Calculated properties

We ran r2SCAN+rVV10 on r2SCAN geometries on a-SiOₓ with x = 1.5 and one extra Sn atom (average of the lowest-energy sites of the cells) (remark: not checked against measurements; the glass is a bond-switching model) and found that its (1+/2+) CTL above the VBM is 0.11 eV and its (0/1+) CTL above the VBM is 1.29 eV. When the point defect As_O in tetragonal zirconium(IV) oxide is calculated with G₀W₀@r2SCAN + r2SCAN relaxation energies (remark: an unsure finite-size correction; the host's gap may be too narrow; not converged with the cell's size; not checked against measurements), the (1+/5+) CTL above the VBM is 3.40 eV. We ran DFT-HSE06 on a vacancy of W beside O on Se's site in free-standing monolayer 2H-WSe2 (remark: such values missed their lab check) and found that its (1-/0) CTL above the VBM is 1.02 eV, its (1-/0) CTL below the CBM is 1.06 eV and its defect level ε(0/-1) with respect to the vacuum level is -4.46 eV. When the point defect C_N in wurtzite aluminium nitride (P6_3mc) (ground-state configuration in each charge state) is calculated with DFT-r2SCAN (remark: not checked against measurements), the (0/1+) CTL above the VBM is 0.26 eV, the pressure coefficient of the energy separation from the VBM up to the (+1/0) level is -5 meV/GPa and the pressure coefficient of EC − ε(+1/0) is 47 meV/GPa.